SnAuAg$_5$ (space group C2/c) | r²SCAN | number of 5p electrons per tin atom in filled states 3.1 | centroid of the occupied Sn 5p PDOS (E$_F$ = 0) -3.26 eV
VNb$_4$MgO$_{12}$ (space group P1) | r²SCAN+U | highest spin moment in any atom-centred sphere 2.04 μ_B
Pa$_2$SrSe$_5$ (space group I4/mcm) | r²SCAN+rVV10 | heat of formation -1.8 eV/atom
Cs$_8$OCl$_3$F$_3$ (space group R-3m) | r²SCAN with spin–orbit coupling | r2SCAN+SOC band gap 2.25 eV
UK$_3$F$_7$ (space group I4$_1$/a) | r²SCAN+U | magnitude of the U spin magnetic moment with spin-orbit coupling 1.56 μ_B | net spin magnetic moment including spin–orbit interaction 1.90 μB per formula unit
C8H7O2RbTe (space group P21/c) | r²SCAN+rVV10 | effective mass of electrons in the layer plane 5.3 m_e | density of states effective mass for electrons 7.9 m_e | conduction band effective density of states N$_c$ at room temperature 5.6e+20 per cm³ | energy separation to the next conduction band 0.00 eV | valence-band hole effective mass 2.5 m_e | m$_h$* (∥ layers) 4.5 m_e
Gd2TiO5 (space group Pnma) | r²SCAN | bulk modulus 142 GPa
Hf$_8$CN$_4$ (space group R-3m) | r²SCAN | real part of the dielectric function at 633 nm 1.6 | imaginary part of the dielectric function at 633 nm 20
HfMgO$_3$ (space group R-3) | r²SCAN | VB1–VB2 splitting 0.00 eV
AlRh$_5$Sc$_4$ (space group P4/mmm) | r²SCAN | EFG V$_{zz}$ (Al) -0.98 ×10²¹ V/m² | asymmetry parameter of the electric field gradient at Al 0.00 | magnitude of e²qQ/h at the Al site 3.46 MHz | maximum aluminum nuclear quadrupole resonance (NQR) frequency 1.04 MHz
GeVTe4 (space group Cmc21) | r²SCAN+rVV10 | DOS-weighted average of E − E$_{VBM}$ over occupied Te 5s states -11.17 eV | number of 5p electrons per tellurium atom in filled states 4.2 | DOS-weighted average of E − E$_{VBM}$ over occupied Te 5p states -2.84 eV
FrBa2Ni2F9 (space group R3m) | r²SCAN+U shifted to the HSE06 gap | refractive index in the long-wavelength limit 1.60 | high-frequency relative permittivity 2.57 | real refractive index (589 nm) 1.61 | zero-frequency electronic birefringence Δn(0) 0.002 | optical anisotropy Δn (589 nm) 0.002 | V$_d$ 76